| formula | space group | case | theory | remark | result | measured |
|---|---|---|---|---|---|---|
| trigonal SnWS3Se | P3m1, #156 | - | PBE+D3(BJ) | - | volume 20.2 Å³ per atom | - |
| TlI | - | sheet | LDA | - | computed band gap 2.39 eV | - |
| tetragonal ordered Sn0.25Si0.75 | P-4m2, #115 | - | MACE-MPA-0 (machine-learned potential) | - | bulk modulus 74 GPa | - |
| MoTe2 | - | sheet | revPBE+SOC | - | ionization potential 4.64 eV | - |
| tetragonal SnTiCaSrO6 | I-4, #82 | - | PBE | - | volume 12.6 Å³ per atom | - |
| hexagonal TaN | P-62m, #189 | - | PBEsol | - | lattice constant a 5.177 Å; lattice constant c 2.893 Å; density 14.46 g/cm³; mean distance to the nearest neighbour 2.074 Å; shortest distance from N to its first shell of neighbours 2.036 Å; longest distance from N to its first shell of neighbours 2.152 Å | a = 5.185, c = 2.908 Å (ε, hexagonal, powder, Debye-Scherrer X-ray diffraction), density = 14.1 g/cm³ (hexagonal, directly measured, not X-ray density) |
| orthorhombic Pd2Ru3Ge2Si3 | Cmmm, #65 | at p = 4.5 GPa | WC | - | density of states within about 0.2 eV of the Fermi level 0.309 states/eV per atom | - |
| orthorhombic Ti3GeO8 | Cmmm, #65 | - | PBE | - | density 4.552 g/cm³; mean distance to the nearest neighbour 1.940 Å; lattice constant a 6.508 Å; lattice constant b 6.518 Å; lattice constant c 5.921 Å; mean distance from the Ti site to its 6 nearest neighbours 1.973 Å | - |
| ZrTi3O8 | C222 | -3% uniaxial strain along [001] | rigid-ion Morse (force field) | - | energy relative to the unstrained cell 7.681 meV/atom; uniaxial stress, positive in tension -6.694 GPa | - |
| hexagonal ordered NiAs0.5Sb0.5 | P-6m2, #187 | - | PBE+D2 | - | volume 15.6 Å³ per atom | - |
| Se5Te | C2 | +3% biaxial strain in the (010) plane | r2SCAN+D3(BJ) | - | hole mass (harmonic mean over directions) 0.280 m_e | - |
| cubic AlPtZrHf | F-43m, #216 | - | PBE | - | energy of formation -0.37 eV per atom | - |
| orthorhombic HfGe2SiO8 | Pmmm, #47 | +1.5% [001] uniaxial strain | SevenNet-0 (machine-learned potential) | - | energy relative to the unstrained cell 2.866 meV/atom; uniaxial stress, positive in tension 5.965 GPa | - |
| TaNb3C4 | P-6m2 | - | WC | doubtful | density of states within about 0.2 eV of the Fermi level 0.436 states/eV per atom | - |
| monoclinic LiNa5F6 | C2/m, #12 | - | PBEsol | - | mean electron mass 0.58 electron masses | - |
| HgZnO2 | P3m1 | - | PBE+D3(BJ) | doubtful: it includes the strain energy of another functional's geometry | energy of formation -0.75 eV per atom | - |
| orthorhombic ordered W0.5Mo0.5Ge0.5Si1.5 | Amm2, #38 | - | PW91 | - | computed band gap 0.00 eV | - |
| rhombohedral MoWZrC2 | R3m, #160 | - | PBE | - | volume 13.0 Å³ per atom | - |
| ordered GaSe0.75S0.25 | - | sheet | LAK | doubtful | hole mass (harmonic mean over directions) 2.942 m_e | - |
| Al3GaP4 | Cm | +3.6% uniaxial strain along [010] | GFN1-xTB (tight binding) | - | energy relative to the unstrained cell 8.128 meV/atom; uniaxial stress, positive in tension 3.249 GPa | - |
| rock salt VN | Fm-3m, #225 | - | rSCAN | - | bulk modulus 343 GPa | VN (B1, Fm-3m): bulk modulus = 268 GPa (film on MgO substrate) |
| trigonal ZrSiC2 | P3m1, #156 | - | PBEsol | without LO-TO splitting | top optical phonon 808 cm⁻¹ | - |
| orthorhombic Sn2CuAg | Pnnm, #58 | - | PBE | - | density of states within about 0.2 eV of the Fermi level 0.335 states/eV per atom | - |
| rhombohedral ordered MgS0.5Te0.5 | R3m, #160 | - | RPBE | - | mean electron mass 0.24 electron masses | - |
| calcite LuBO3 | R-3c, #167 | - | PBEsol | - | computed band gap 4.81 eV | - |
| tetragonal Hf2ScKO6 | I-42m, #121 | - | PBEsol | - | energy of formation -3.21 eV per atom | - |
| monoclinic SnNbSe2Te2 | P2/m, #10 | - | PBE | doubtful | lattice constant a 6.594 Å | - |
| rhombohedral MoSi7C8 | R3m, #160 | +1% strain along the [0001] axis, no transverse cell relaxation | GFN1-xTB (tight binding) | - | density of states within about 0.4 eV of the Fermi level 0.126 states/eV per atom | - |
| CoPdNi | I4mm | - | PBEsol | - | density of states within about 0.2 eV of the Fermi level 1.102 states/eV per atom; mean Fermi velocity 3.067 10⁵ m/s; spin polarisation near the Fermi level -67.99 %; largest spin moment on one atom 1.954 μB | - |
| monoclinic B6AsSb5 | Cm, #8 | - | PBEsol | - | mean electron mass 0.31 electron masses | - |
| TaNbO5 | Pm | +1% uniaxial strain along [001] | LDA | doubtful | lattice constant b 3.805 Å; mean distance to the nearest neighbour 1.893 Å; shortest distance from O to its first shell of neighbours 1.838 Å | - |
| rock salt MgSe | Fm-3m, #225 | - | PBEsol | - | density 4.243 g/cm³; mean distance to the nearest neighbour 2.724 Å; lattice constant a 5.448 Å; mean distance from the Mg site to its 2 nearest neighbours 2.724 Å | density = 4.2 g/cm³ (rock salt), a = 5.45 Å (rock-salt, 298 K) |